Simulation summary

Crystal	Case	Method	Remark	Result
hydroxylated α-cristobalite SiO2(101) (single silanols, 4.9 OH/nm²)	band of the bend of CH bonded to two C and Ru (mixed with the C-C stretch of CH bonded to two C and Ru; the 4th highest in wavenumber of 5 such; 2 modes per cell) at the reacting site before the step O-Ru(C5H5)* + H2O + H2O → O-Ru(OH)* + CpH + H2O (earlier: RuCp2 binds at O-H and loses Cp as CpH), in-plane cell area of 1.6 nm²	rev-vdW-DF2	such values missed their lab check in r2SCAN+rVV10	intensity-weighted band center in the harmonic approximation 963 cm-1
clean Ru(0001)	band of the symmetric C-H stretch of CH2 bonded to C and three Ru (one mode per cell) at the reacting site before the step Et* → CH2=CH2* + H* (earlier: Et is adsorbed alone), in-plane cell area of 1.0 nm²	r2SCAN+rVV10	such values missed their lab check in r2SCAN+rVV10	ν̃_harm 2404 cm-1; vibrational wavenumber in the harmonic approximation with hydrogen exchanged for deuterium 1744 cm-1
NH2/NH-terminated β-Si3N4(10-10) (4.5 NH2 nm⁻², 4.5 NH nm⁻²)	band of the N-H stretch of weakly hydrogen-bonded NH bonded to Hf and Si (one mode per cell) at the reacting site after the step N-H* + Hf(NMe2)4 → N-Hf(NMe2)3* + HNMe2, in-plane cell area of 1.3 nm²	rev-vdW-DF2	such values missed their lab check in r2SCAN+rVV10; the product may have lower forms	ν̃_harm 3401 cm-1
OH-functionalized Si(111) surface with one group bonded to each top-layer Si	band of the bend of OH bonded to Si (mixed with the motion of the slab's own bonds; Si-O stretch of OH bonded to Si; 9 modes per cell), in-plane cell area of 1.2 nm²	r2SCAN+rVV10	an idealized termination	intensity-weighted band center in the harmonic approximation 943 cm-1; vibrational wavenumber in the harmonic approximation with hydrogen exchanged for deuterium 697 cm-1
HfO2(-111) (monoclinic, hydroxylated, terminal OH 2.3/nm², bridging OH 2.3/nm²)	band of the bend of OH bonded to Hf and Zr (mixed with the Zr-O stretch of OH bonded to Hf and Zr; symmetric Hf-O stretch of OH bonded to two Hf; the lower in wavenumber of 2 such; one mode per cell) at the reacting site after the step O-H* + ZrCl4 → O-ZrCl3* + HCl, in-plane cell area of 1.3 nm²	r2SCAN+rVV10	such values missed their lab check in r2SCAN+rVV10; the product may have lower forms; less sure, as it couples to atoms that were held	ν̃_harm 493 cm-1
corundum (Al2O3)	defect pair of a C atom occupying an Al lattice site and a C atom occupying an O lattice site, charge 0, C1 symmetry, local vibrational mode: the 2nd highest of 3	RPBE at r2SCAN's lattice	its lab check passed, but had no case like this	ν_harm 1073 cm-1